DFT results

compound, symmetry, system, experimental value, theory, remark, result
beta-tin(IV) nitride, No. 176, -, "Sn3N4 (γ, spinel, Fd-3m): density 7.42 g/cm³", DFT-PBEsol, -, crystallographic density Dx 5.901 g/cm3; mean distance to the closest neighbouring atom 2.030 Å; length of lattice vector a 8.831 Å; lattice parameter c 3.435 Å; mean distance between the tin site and the 4 closest atoms 2.040 Å
AcH2, Fm-3m, -1.5% uniaxial strain along [111], "unstrained AcH2 (CaF2 type, Fm-3m): a = 5.67 Å (composition AcH2+x, x not established, X-ray diffraction), density 8.35 g/cm³ (hydrogen content uncertain, AcH2+x, X-ray diffraction)", DFT-r2SCAN, -, length of lattice vector a 5.900 Å; crystallographic density Dx 7.409 g/cm3; mean distance to the closest neighbouring atom 2.542 Å; minimum distance from Ac to its nearest neighbors 2.542 Å; first-shell Ac bond distance (max.) 2.559 Å; mean transverse strain ε_trans 0.257 %
Ga₂AlP₂As, No. 156, -, -, LAK, doubtful: it includes the strain energy of another functional's geometry, formation enthalpy -0.58 eV/atom
NiCu₃, No. 139, -, -, PET-OMat-S (machine-learned potential), -, formation enthalpy 0.01 eV/atom